Formula & Space group & Method & r²SCAN bandgap excluding SOC [eV] \\
\hline
rhombohedral Ca$_6$N$_2$Se$_3$ & R$\bar{3}$c, rhombohedral & r2SCAN & 2.28 \\
monoclinic CsSc(CO$_3$)$_2$ & C2/c, monoclinic & r2SCAN & 4.06 \\
triclinic C$_{11}$H$_{11}$F$_3$N$_2$O$_3$S & P$\bar{1}$, triclinic & r2SCAN & 4.02 \\
agricolaite (K$_4$UO$_2$(CO$_3$)$_3$) & - & r2SCAN & 2.56 \\